{"formula": "Ga4PAsSb2", "sg": "Pm", "case": "+1.2% uniaxial strain along [100]", "xc": "PBE", "unit-cell parameter a [Å]": 5.965, "unit-cell parameter b [Å]": 4.172, "cell length c [Å]": 8.372, "D_calc [g/cm³]": 5.007, "average distance from each atom to its closest neighbor [Å]": 2.493, "d_min(P–first shell) [Å]": 2.398}